Calculated properties

At the PBE+D3(BJ) level, a (001) slab of cadmium(II) oxide (space group Fm-3m) (film 16.5 angstroms in thickness) (remark: doubtful) shows a work function φ of 4.87 eV.

At the DFT-LDA level, zinc orthotitanate (space group P4322) (remark: doubtful: it includes the strain energy of another functional's geometry) shows a ΔE_f of -2.39 eV/atom. In the lab, it shows a formation enthalpy of -1649.8 kJ/mol (tetragonal, 298 K).

According to HSE06@PBE, a (001) slab of rock salt lead(II) sulfide (space group Fm-3m) (film 8.8 angstroms in thickness) has a theoretical band gap of 1.37 eV. In experiments on bulk PbS (Fm-3m), the band gap is 0.39 eV (300 K).

According to GGA-PBEsol, TiHf3O8 (space group Immm) has a cell volume per atom of 11.8 Å³ per atom.